With PBE, we obtain for LaIrSi3 (I4mm) a shear modulus μ of 67 GPa and a tensile modulus of 170 GPa.
Calculations on CdSb (Pbca) with r2SCAN+rVV10 yield a shear modulus μ of 22 GPa and a tensile modulus of 57 GPa.
With r2SCAN+rVV10, we obtain for Cu2UCl6 (P-62m) a shear modulus μ of 20 GPa and a tensile modulus of 55 GPa.
Calculations on orthorhombic AgBaLaTe3 (No. 63) with r2SCAN+rVV10 yield a shear modulus μ of 15 GPa and a tensile modulus of 39 GPa.
Calculations on orthorhombic YbMgAg (No. 62) with r2SCAN yield a shear modulus μ of 19 GPa and a tensile modulus of 51 GPa.
With PBE, we obtain for ScBC (P63/mmc) a shear modulus μ of 213.4 GPa and a tensile modulus of 486 GPa.
Calculations on half-Heusler MgPtSb with r2SCAN yield a shear modulus μ of 38.2 GPa and a tensile modulus of 102 GPa.
With r2SCAN, we obtain for rhombohedral HfNbN2 (No. 166) a shear modulus μ of 164.1 GPa and a tensile modulus of 415 GPa.
With r2SCAN+rVV10, we obtain for monoclinic Rb7LiC48Cl8 (No. 6) a shear modulus μ of 57 GPa and a tensile modulus of 139 GPa.
Calculations on rhombohedral Sc3Pd2Au5Zn4 (No. 166) with r2SCAN yield a shear modulus μ of 25 GPa and a tensile modulus of 71 GPa.
With PBE, we obtain for D019 MoRh3 (No. 194) a shear modulus μ of 135 GPa and a tensile modulus of 348 GPa.
With r2SCAN, we obtain for hexagonal TaRe2 (No. 194) a shear modulus μ of 80 GPa and a tensile modulus of 222 GPa.
With r2SCAN, we obtain for hexagonal NaAu2Zn3 (No. 191) a shear modulus μ of 25 GPa and a tensile modulus of 67 GPa.
Calculations on tetragonal URu2Si2 (No. 139) (no spin) with r2SCAN yield a shear modulus μ of 96 GPa and a tensile modulus of 248 GPa.
With PBE, we obtain for orthorhombic CaMgGe (No. 62) a shear modulus μ of 38 GPa and a tensile modulus of 90 GPa.
Calculations on Heusler ScAu2In with PBE yield a shear modulus μ of 23 GPa and a tensile modulus of 64 GPa.